Calculated properties

the reaction Hf(CH3O)(MeCp)2(CH3)(g) + SiCl4(g) → HfSi(s) + 2 cyclo[C(CH2)CHCHCHCH](g) + CO(g) + CH4(g) + 4 HCl(g) / r2SCAN+rVV10//rev-vdW-DF2 (remark: this method missed its lab check, putting depositions too far uphill) / ZPE-uncorrected reaction energy (electronic energies only) 9.33 eV / thermodynamic driving force as ΔG of reaction at 200 °C, each gas at 1 bar 4.60 eV / thermodynamic driving force as ΔG of reaction at 300 °C, each gas at 1 bar 3.74 eV / thermodynamic driving force as ΔG of reaction at 400 °C, each gas at 1 bar 2.89 eV
α-cristobalite SiO2(101) with a single-silanol density of 4.9 nm⁻², band of the rock of CH2 bonded to two C (mixed with the bend of CH bonded to two C and Ir; the higher in wavenumber of 2 such; one mode per cell) at the reacting site after the step O-H* + Ir(MeCp)(chd) → O-Ir(chd)* + MeCpH (chd = 1,3-cyclohexadiene), in-plane cell area of 1.6 nm² / rev-vdW-DF2 (remark: such values missed their lab check in r2SCAN+rVV10; the product may have lower forms) / band position (harmonic approximation) 1008 cm^-1
the gas-phase insertion HfF4 + SiHCl → Hf(SiHClF)F3 / PW6B95-D3(BJ)//ωB97X-D3(BJ) (remark: the same calculation in ωB97M-V missed its lab check on activation energies) / singlet TS enthalpy at 298 K with respect to the isolated reactants (step 2 of 2) -82.9 kJ/mol
reaction (CH3)2NNH2* → N(CH3)2* + NH2* on Ru(0001) precovered with 1.3 dmbd per nm², 1.59 nm² cell, dmbd: 2,3-dimethylbutadiene / harmonic transition-state theory on optB88-vdW//rev-vdW-DF2 (remark: the same calculation in rev-vdW-DF2 missed its lab check on clean surfaces' barriers; any barrier to entering the layer is left out; may be too fast, as any rise to the separated fragments isn't counted) / log10 γ (reaction probability per gas-phase collision with the surface, no blocking by the layer, 300 °C) 0.0
thermal ALD of Mo on Mo(111) from MoO2Br2, then B2H6, doses: 10 Pa for 2 s then 100 Pa for 10 s, with 5 s purges / a mean-field microkinetic model on RPBE//rev-vdW-DF2 (worse than guessing on published processes) (remark: this model missed its lab check; a real surface may go on oxidising; saturation is unsure, as dense layers rebuild the surface; no growth of Mo, with solid B6O favoured; that may be false, as this functional puts deposition too far uphill) / net Mo growth per cycle at 200 °C 0.00 atoms/nm²
clean GaAs(110) slab, band of the antisymmetric deformation of CH3 bonded to N (3 modes per cell) at the reacting site after the step SiMe3(NMe2) → SiMe3* + NMe2*, in-plane cell area of 1.4 nm² / PBEsol (remark: not checked against measurements; the product may have lower forms; rough, from few k-points) / sum of the two in-plane components of the infrared intensity per cell 68 km/mol
elemental silicon, Cr–B complex (Cr_i–B_Si), charge 0, C3v symmetry, atom: the defect's B, with 4 Si and 1 Cr as neighbours / r2SCAN (remark: further local modes may be missing) / maximum eigenvalue of the atom's 3×3 on-site Hessian block (all other atoms frozen) 16.8 eV/Å² / middle eigenvalue of the on-site force-constant matrix with all other atoms held fixed 8.46 eV/Å² / minimum principal value of the onsite force-constant tensor Φ_ii (all other atoms clamped) 8.26 eV/Å²
interstitial H near the interface of Al2O3 on Si(001), 0.2 Å into the amorphous Al2O3 from interface 1, the upper (001) face of Si against Al2O3, bonded to 1 O at charge +1, bonded to 1 Si at charge -1 / HSE06 (remark: one site in one model; a metastable level; its rebonding leaves an atom further out short of a bond; this method missed its lab check; includes rebonding) / vertical trap level E_T − E_V(Si) for charge 0 → -1 1.38 eV / relaxation energy after the vertical transition from charge 0 to -1 0.95 eV / configuration coordinate displacement ΔQ for the 0/-1 transition 12.0 amu^½ Å